Calculated properties

YRuRhB2 (I-4m2)
functional: r2SCAN
reflectance at a wavelength of 450 nm: 41 %
reflectance at a wavelength of 550 nm: 42 %
reflectance at a wavelength of 633 nm: 42 %
reflectance at a wavelength of 650 nm: 42 %

Nb2VMo2 (R-3m)
functional: r2SCAN
reflectance at a wavelength of 450 nm: 61 %
reflectance at a wavelength of 550 nm: 62 %
reflectance at a wavelength of 633 nm: 63 %
reflectance at a wavelength of 650 nm: 63 %

Zr2TiV (Fm-3m)
functional: r2SCAN
reflectance at a wavelength of 450 nm: 48 %
reflectance at a wavelength of 550 nm: 44 %
reflectance at a wavelength of 633 nm: 48 %
reflectance at a wavelength of 650 nm: 49 %

IrCuZn2 (Cmmm)
functional: r2SCAN
reflectance at a wavelength of 450 nm: 48 %
reflectance at a wavelength of 550 nm: 52 %
reflectance at a wavelength of 633 nm: 56 %
reflectance at a wavelength of 650 nm: 56 %

FeIrP (F-43m)
functional: r2SCAN
reflectance at a wavelength of 450 nm: 62 %
reflectance at a wavelength of 550 nm: 58 %
reflectance at a wavelength of 633 nm: 60 %
reflectance at a wavelength of 650 nm: 61 %

WMo6Cr (P4/mmm)
functional: r2SCAN
reflectance at a wavelength of 450 nm: 59 %
reflectance at a wavelength of 550 nm: 60 %
reflectance at a wavelength of 633 nm: 58 %
reflectance at a wavelength of 650 nm: 58 %

Y4RhPt3 (Pmm2)
functional: r2SCAN
reflectance at a wavelength of 450 nm: 52 %
reflectance at a wavelength of 550 nm: 50 %
reflectance at a wavelength of 633 nm: 52 %
reflectance at a wavelength of 650 nm: 53 %

Ti5Zn3 (P4/mmm)
functional: r2SCAN
reflectance at a wavelength of 450 nm: 54 %
reflectance at a wavelength of 550 nm: 55 %
reflectance at a wavelength of 633 nm: 60 %
reflectance at a wavelength of 650 nm: 60 %